1. gaseous TiOBr2, name: dibromooxotitanium: ωB97M-V//ωB97X-D3(BJ) titanium 3d content of the orbital containing the added electron in the relaxed negative ion 80 %, titanium 4s content of the orbital containing the added electron in the relaxed negative ion 13 %, RMS radius of the excess-electron orbital in the relaxed anion 1.3 Å
2. gaseous Ti(SiH3)Cl3, name: trichloro(silyl)titanium: ωB97M-V//ωB97X-D3(BJ) titanium 3d content of the orbital containing the added electron in the relaxed negative ion 81 %, chlorine 3p content of the orbital containing the added electron in the relaxed negative ion 12 %, added-electron orbital character not attributable to occupied free-atom shells (geometry-optimized anion) 6 %, RMS radius of the excess-electron orbital in the relaxed anion 1.3 Å
3. gaseous TiHF3, name: trifluorohydridotitanium: ωB97M-V//ωB97X-D3(BJ) titanium 3d content of the orbital containing the added electron in the relaxed negative ion 81 %, fluorine 2p content of the orbital containing the added electron in the relaxed negative ion 10 %, added-electron orbital character not attributable to occupied free-atom shells (geometry-optimized anion) 9 %, RMS radius of the excess-electron orbital in the relaxed anion 1.1 Å
4. gaseous Ti(vinyl)Cl3, name: trichloro(vinyl)titanium: ωB97M-V//ωB97X-D3(BJ) titanium 3d content of the orbital containing the added electron in the relaxed negative ion 76 %, chlorine 3p content of the orbital containing the added electron in the relaxed negative ion 12 %, carbon 2p content of the orbital containing the added electron in the relaxed negative ion 6 %, added-electron orbital character not attributable to occupied free-atom shells (geometry-optimized anion) 7 %, RMS radius of the excess-electron orbital in the relaxed anion 1.4 Å